First-principles data

HfC(100) [Fm-3m] on a NdOBr(001) [P4/nmm] substrate was studied in r²SCAN+rVV10 (remark: this method failed a lab check: work of separation), where its work of separation (WoS) equals 0.331 J m⁻².

Within r²SCAN+rVV10, Im-3m W(110) on Fm-3m Co2MnAl(110) is found to have a work of separation (WoS) of 5.43 J m⁻², a shortest interatomic distance across the interface of 2.45 Å and a ΔΦ (W relative to Co2MnAl) of -0.0335 eV.

Pt(100) [Fm-3m] on a KAlF4(001) [P4/mbm] substrate was studied in r²SCAN+rVV10 (remark: this method failed a lab check: work of separation), where its work of separation (WoS) equals 0.242 J m⁻².

Within r²SCAN+rVV10, Co2B(110) [I4/mcm] on a Ni2B(110) [I4/mcm] substrate, lattice match 3 is found to have a work of separation (WoS) of 6.32 J m⁻², a shortest interatomic distance across the interface of 2.12 Å and a ΔΦ (Co2B relative to Ni2B) of 0.0798 eV.

Pd(100) [Fm-3m] on a Ta2N(0001) [P-31m] substrate, lattice match 4 was studied in r²SCAN+rVV10, where its work of separation (WoS) equals 6.04 J m⁻², its shortest interatomic distance across the interface equals 2.55 Å and its ΔΦ (Pd relative to Ta2N) equals 0.289 eV.

Fd-3m Si(100) on I41/a BaMoO4(001) was studied in r²SCAN+rVV10, where its work of separation (WoS) equals 0.976 J m⁻², its shortest interatomic distance across the interface equals 1.75 Å and its interfacial dipole shift equals 1.43 eV.

Within r²SCAN+rVV10, Ca4P2O(001) [I4/mmm] on a Si(110) [Fd-3m] substrate, lattice match 4 is found to have a work of separation (WoS) of 1.28 J m⁻², a shortest interatomic distance across the interface of 2.33 Å and an interfacial dipole shift of -2.68 eV.

La(0001) [P6_3/mmc] on a Ba3W2O9(11-23) [R-3c] substrate was studied in r²SCAN+rVV10 (remark: this method failed a lab check: work of separation), where its work of separation (WoS) equals 1.74 J m⁻².